DFT results

Crystal	Space group	Case	Functional	net magnetization [μ_B/atom]
Ba2WCuO6	I4/mmm	+2% biaxial strain in the (001) plane	GGA-PBEsol	0.10
CuMnO2	No. 2	-	PBEsol+U	0.00
GaCoF6	No. 148	+1.5% [0001] uniaxial strain	v2-sregTM	0.50
TiVSTe3	P3m1	-	rVV10	0.21
Pd3PtNi6	Pm	Pm order with 18% unlike pairs	HISS	0.75
W3VS6Se2	No. 156	under 1 GPa	HSE03	0.08
MnFe3CoNi3	No. 44	-	optPBE-vdW	1.34
Fe3Pt12Al	P4/mmm	-	r²SCAN	0.32
CrAl	No. 227	-	mBEEF	0.00
Co7Au	No. 225	-	WC	1.47
MnCu4Sn	No. 160	-	r²SCAN	0.00
TaTi2S2Se4	No. 8	lattice fixed to that of TaSn2S2Se4	r2SCAN+D3(BJ)	0.11